DFT results

Formula  Symmetry  observed  Functional  Result
monoclinic ZrHf2O6  No. 14  -  DFT-HSE06  computed minimum direct energy gap 5.52 eV
tetragonal CdCuLiGeS4  No. 82  -  DFT-HSE06  computed minimum direct energy gap 2.48 eV; computed SOC-corrected band gap 2.47 eV
trigonal Ru2ThP2  No. 154  -  DFT-HSE06  computed minimum direct energy gap 0.67 eV; computed SOC-corrected band gap 0.52 eV
triclinic Rb3B3O7  No. 2  -  DFT-HSE06  computed minimum direct energy gap 4.57 eV; crystal density 3.02 g cm⁻³
K3BiS3  P213  -  DFT-HSE06  computed minimum direct energy gap 3.43 eV; computed SOC-corrected band gap 3.05 eV
pyrochlore Ta2Cd2O7  -  band gap = 3.35 eV  DFT-HSE06  computed minimum direct energy gap 4.09 eV; computed SOC-corrected band gap 3.62 eV
orthorhombic MgLi3CsTe3  No. 67  -  DFT-HSE06  computed minimum direct energy gap 2.96 eV; computed SOC-corrected band gap 2.71 eV
monoclinic Ta3LaO9  No. 11  -  DFT-HSE06  computed minimum direct energy gap 4.80 eV
tetragonal NbKTeO6  No. 76  -  DFT-HSE06  computed minimum direct energy gap 3.79 eV
triclinic WTl2O6  No. 2  -  DFT-HSE06  computed minimum direct energy gap 2.30 eV; crystal density 9.48 g cm⁻³; formation energy ΔE_cp relative to the most competing phases 14 meV per atom
monoclinic HfAs2O7  No. 5  -  DFT-r2SCAN  computed minimum direct energy gap 4.75 eV
orthorhombic PdCs2S  No. 63  -  DFT-HSE06  computed minimum direct energy gap 1.33 eV